KCu5Si3 (space group Cmcm) | r2SCAN | density: 5.22 g/cm³ | energy relative to competing phases: 76 meV/atom | atomisation energy per atom: 3.84 eV atom⁻¹ | electronic density of states at the Fermi level N(E_F): 0.30 per eV per atom
Cs2MgGeTe2Se2 (space group C2/c) | HSE06+D3 | volume: 35.4 Å3/atom
tetragonal PtS | r²SCANh | magnetic moment: 0.00 μ_B/atom
Zr3Si2 (space group P6_3mc), NSP calculation | r2SCAN | formation energy per atom: -0.86 eV atom⁻¹; vs observed: Zr3Si2 (P4/mbm): formation enthalpy -385 kJ/mol (298 K)
AgCdAlTe3 (space group Cm) | r²SCAN+rVV10 | formation energy per atom: -0.42 eV atom⁻¹
Sc5Pt2In4(011) (space group Pbam) | r2SCAN | surface energy per unit area: 1.42 J/m²
Zr4Pt13Au3 (space group C2/m) | r2SCAN | magnetic moment: 0.00 μ_B/atom
CrSi2-type HfSn2(11-21) | RPBE | RPBE-calculated nitrogen adsorption energy ΔE_N*: -1.30 eV
Ca3Dy2O6 (space group C2/m) | r2SCAN | formation energy per atom: -3.44 eV atom⁻¹
In3Se4S(001) (space group Cm) | RPBE | adsorption energy of COOH calculated with the RPBE functional: 0.10 eV
Cu(HSO4)2 (space group P-1) | r²SCAN+U+rVV10 | shear modulus G: 18 GPa | Young's modulus: 45 GPa
MgRuGa2 (space group Fm-3m) | r2SCAN | formation energy per atom: -0.15 eV atom⁻¹